Calculated properties

## Si (silicon) in Fd-3m, cleavage through a sheet of interstitial He in the (111) plane, 1.95 He atoms/nm² (1 per 4 primitive surface cells), charge-neutral supercell, cleaved between atomic layers 2.36 Å apart
PBEsol on rescaled r2SCAN geometries results
remark: not checked against measurements
change in the work of rigid separation from the pure host value, per helium atom: -0.52 eV
maximum traction under rigid separation (estimated at the r2SCAN peak-traction opening): 20.5 GPa
peak traction change Δσ_max/σ_max,0 relative to the pure crystal (estimated at the r²SCAN peak opening): -4.2 %

## Al (aluminum) in Fm-3m, cleavage through a sheet of interstitial He in the (111) plane, 3.63 He atoms/nm² (1 per 4 primitive surface cells), charge-neutral supercell, cleaved between atomic layers 2.30 Å apart
r2SCAN+rVV10 on r2SCAN geometries results
remark: not checked against measurements; the guests by themselves already part the crystal
change in the work of rigid separation from the pure host value, per helium atom: -2.34 eV
maximum traction under rigid separation (estimated at the r2SCAN peak-traction opening): 3.90 GPa
peak traction change Δσ_max/σ_max,0 relative to the pure crystal (estimated at the r²SCAN peak opening): -72.2 %